DFT results

Q: What does DFT (r2SCAN) give for tetragonal Sr$_{2}$MnHfO$_{6}$ in I4/m?
A: The shear modulus μ is 96 GPa and the Young modulus is 246 GPa.